Computed values

Task: estimate the DFT (r2SCAN) result for the 13 O atoms (those within 4 Å of the defect) at an O vacancy (charge +2; the missing O was bonded to 2 In and 2 Zn; nearest metals Zn at 2.0 Å, In at 2.4 Å, In at 2.4 Å, Zn at 3.0 Å and Ga at 3.4 Å) in amorphous In-Ga-Zn-O (In:Ga:Zn = 1:1:2) (remark: not checked against measurements; a learned potential made the glass; includes a lasting rearrangement of the glass; without the cell's charged background, about 0.2 eV higher per unit of positive charge).
Answer: average initial-state O 1s BE shift vs. the same atoms in the defect-free cell 0.23 eV

Q: What does r2SCAN+rVV10 give for a shorted capacitor of wurtzite Al0.67Sc0.33N (0001) on Pt(111) and under Ti-ended TiN(111) (8 cation planes thick, ordered alloy with zigzag chains of the rarer cation, fcc Pt and rock-salt TiN strained to fit the film, abrupt single-domain model, polarized toward the top interface, planes counted from the interface that the polarization points away from) (remark: not checked against measurements; the top electrode is strained by up to 5.6%)?
A: The average Bader charge of the cations in cation plane 1 is 2.23 e, the average Bader charge of the cations in cation plane 2 is 2.23 e, the average Bader charge of the cations in cation plane 3 is 2.23 e, the average Bader charge of the cations in cation plane 4 is 2.23 e, the average Bader charge of the cations in cation plane 5 is 2.23 e and the average Bader charge of the cations in cation plane 6 is 2.23 e.

Task: estimate the transition-state theory on ωB97M-V//r2SCAN+rVV10 result for the reaction MoO2Cl2 → MoO2Cl* + Cl* on amorphous HfO2 surface with an OH density of 6.7 nm⁻² (1.19 nm² cell, gas at 10 Pa) (remark: r2SCAN+rVV10 missed its lab check on sticking probabilities; a higher saddle may lie on the way; one patch of a glass that a learned potential made; other bonds change too; the saddle may be that of another motion).
Answer: log10 of the rate constant from the adsorbed state in s⁻¹ at 250 °C 11.0

Q: What does r2SCAN+rVV10 give for wurtzite Al0.75Sc0.25N with In on 4.17% of the cation sites (stress-free, one quasi-random Al34Sc12In2N48 cell, single domain) (remark: this method missed its lab check)?
A: The piezoelectric modulus d33 is 13.5 pm/V, the piezoelectric modulus d31 is -5.2 pm/V, the piezoelectric modulus d15 is -2.8 pm/V and the effective piezoelectric coefficient d33,f of a clamped film along c is 8.33 pm/V.

Q: What does PBEsol (partly with r2SCAN force constants) + T-matrix and Boltzmann transport give for the Sb_Si defect in β-trisilicon tetranitride (P63/m) (charge -1, Sb relaxed off the site, like an interstitial beside a vacancy, no free-carrier scattering, 1e20 defects/cm³, averaged over directions) (remark: the same calculation in r2SCAN missed its lab check on dopants that give free carriers; the defect's scattering is probably a little low; this method makes the pure crystal's conductivity far too high)?
A: The κ_lat(200 K) is 69.7 W m-1 K-1, the κ_lat(400 K) is 45.1 W m-1 K-1 and the κ_lat(600 K) is 34.3 W m-1 K-1.

Q: What does hybrid DFT (HSE06) give for Ta on Ge's site in alpha-quartz GeO2 (P3121) (with the pure elements as reservoirs) (remark: a hybrid suits this metal reservoir poorly; not checked against measurements)?
A: The defect formation energy E^f for a mid-gap Fermi level is -4.07 eV, the ground-state defect charge for EF − EV = Eg/2 is 1 e, the defect formation energy of the +1 charge state for EF at the valence band edge is -6.99 eV and the defect formation energy of the -1 charge state for EF at the valence band edge is 2.97 eV.

Q: What does r2SCAN+rVV10 give for the H-adatom–W-vacancy complex in a free-standing 2H-WSe2 monolayer (remark: such values missed their lab check)?
A: The (1+/0) charge transition level above the VBM is 0.09 eV, the (1+/0) charge transition level below the CBM is 1.61 eV, the (+1/0) transition level referenced to vacuum is -5.25 eV, the (0/1−) charge transition level above the VBM is 0.99 eV, the (0/1−) charge transition level below the CBM is 0.71 eV and the (0/-1) transition level referenced to vacuum is -4.36 eV.

Task: estimate the r2SCAN ΔSCF result for an O atom (neighbours Zn at 1.95 Å (which has 4 O), Zn at 1.98 Å (4 O), In at 2.09 Å (5 O), In at 2.24 Å (6 O)) in InGaZnO4 (amorphous, low density, 5.24 g/cm³) (defect-free, quenched sample 6) (remark: not checked against measurements; a learned potential made the glass).
Answer: EB(O 1s) − ⟨EB(O 1s, defect-free film)⟩ -0.22 eV

Q: What does DFT-PBEsol give for Ba-doped monoclinic HfO2 (P21/c) with Ba on 3.12% of cation sites and charge-compensating vacancies on 1.56% of O sites (clamped to the polar phase's (111) plane at -1% biaxial strain, in its own lowest orientation, one quasi-random Hf31BaO63 cell) (remark: not checked against measurements)?
A: The shortest axis of the pseudocubic unit cell is 5.066 angstrom, the intermediate pseudo-cubic cell parameter is 5.147 angstrom and the largest pseudocubic lattice parameter is 5.378 angstrom.

Task: estimate the r2SCAN+rVV10 on rescaled rev-vdW-DF2 geometries result for Hf in place of one Ni atom 0.5 Å below the Ni/Si-terminated NiSi(111) surface (axes b < a < c) (remark: the same calculation in rev-vdW-DF2 missed its lab check on pure metals; metastable, as a structure with a displaced host atom lies lower).
Answer: reaction energy for substituting Hf for Ni, consuming solid Hf and forming ferromagnetic solid Ni 0.13 eV

Q: What does DD-PBE0 on HSE06 geometries give for interstitial N in bixbyite In2O3 (Ia-3) (charge 0, spin 1/2, about C1 symmetry)?
A: The total net spin on indium atoms is 0.03 electrons, the total net spin on nitrogen atoms is 0.55 electrons and the total net spin on oxygen atoms is 0.42 electrons.

Task: estimate the DFT (r2SCAN) result for Ni diffusion along the Σ5 (210)[001] symmetric tilt grain boundary in fcc Cu (remark: this method missed its lab check).
Answer: segregation energy from the energetically most favorable site in bulk copper (negative if exothermic) 0.00 eV